DFT-r2SCAN gives the (1 0 5) surface plane of LiCa5BiS2F10 (space group I4mm) a surface energy σ of 0.6 J/m2.
DFT-r2SCAN predicts that the (001) surface of Nb2Ni (space group I4/mcm) (no spin) has a surface energy σ of 2.6 J/m2.
DFT-r2SCAN gives the (0 0 1) surface plane of MnCoP4 (space group P21212) (without spin polarization) a surface energy σ of 1.8 J/m2.
DFT-r2SCAN gives the (1 0 0) surface plane of HgGaAlSiAs4 (space group I-4) a surface energy σ of 0.6 J/m2.
DFT-r2SCAN gives the (10-11) surface plane of Y3CuSnS7 (space group P63) (remark: may be polar) a surface energy σ of 0.7 J/m2.
DFT-r2SCAN gives the (21-30) surface of Sc2ReTc3 (space group P63/mmc) a surface energy σ of 2.5 J/m2.
DFT-r2SCAN gives the (11-20) surface plane of NaHf3Pt3CuSn2Sb2 (space group R3m) a surface energy σ of 1.6 J/m2.
DFT-r2SCAN gives the (01-11) surface plane of Th2N2S (space group P-3m1) a surface energy σ of 0.9 J/m2.
DFT-r2SCAN gives the (100) surface of Hf6Sn2O (space group Fm-3m) a surface energy σ of 1.4 J/m2.
DFT-r2SCAN gives the (1 1 1) surface plane of CrFeB4 (space group Pmmn) a surface energy σ of 2.9 J/m2.
DFT-r2SCAN gives the (1 1 0) surface plane of AlV2O6 (space group P42/mnm) a surface energy σ of 0.5 J/m2.
DFT-r2SCAN gives the (0 0 1) surface plane of Mg5SiSb (space group P4/mmm) a surface energy σ of 0.3 J/m2.
DFT-r2SCAN gives the (201) surface of La3Ti2Ge4N11 (space group P4bm) (remark: may be polar) a surface energy σ of 1.6 J/m2.
DFT-r2SCAN gives the (4 0 1) surface plane of Ba9La2Ti12O36 (space group Cm) (remark: may be polar) a surface energy σ of 1.2 J/m2.
DFT-r2SCAN predicts that the (0 0 1) surface plane of Cu8GeS6 (space group Pmn21) has a surface energy σ of 0.3 J/m2.
DFT-r2SCAN gives the (2 1 1) surface plane of BaLa2Se4 (space group I-42d) a surface energy σ of 0.6 J/m2.
DFT-r2SCAN gives the (10-11) surface of ScS (space group P63/mmc) a surface energy σ of 0.9 J/m2.
DFT-r2SCAN gives the (0 0 1) surface plane of Cu2In2Se3S (space group C2) a surface energy σ of 0.5 J/m2.
r²SCAN+rVV10 gives the (2 1 1) surface plane of Ag3Pb2Si3P6 (space group I-43m) (remark: may be polar) a surface energy σ of 1.1 J/m2.
r²SCAN+rVV10 gives the (0 0 1) surface plane of InSn2Br5 (space group I4/mcm) (differently terminated) (remark: may be polar) a surface energy σ of 0.4 J/m2.
DFT-r2SCAN gives the (0001) surface plane of Pb4Zr3GeO12 (space group R3m) a surface energy σ of 0.8 J/m2.
DFT-r2SCAN gives the (105) surface of BePt4S5 (space group I-4m2) (remark: may be polar) a surface energy σ of 1.0 J/m2.
DFT-r2SCAN gives the (103) surface of CuBe2AlTe4 (space group I-4) a surface energy σ of 0.5 J/m2.
DFT-r2SCAN predicts that the (0001) surface plane of LiNbB4 (space group P6/mmm) has a surface energy σ of 0.8 J/m2.